{"formula": "Hf(N(CH₃)₂)3(NH) adsorbed on the Hf/N-terminated (100) surface of HfN", "xc": "rev-vdW-DF2", "closest Hf(ads)–N(surf) contact [Å]": 2.31, "minimum Hf-Hf bond length between adsorbate and surface [Å]": 3.19, "closest N(ads)–Hf(surf) contact [Å]": 2.09, "d_max(Hf-N) within the adsorbate [Å]": 2.33, "d_max(C-N) within the adsorbate [Å]": 1.47}